crystal	space group	theory	remark	min. optical phonon freq. at Γ (imag. as negative) [1/cm]
Ti3HfSe8	I-42m, tetragonal	GFN1-xTB (tight binding)	doubtful	66.35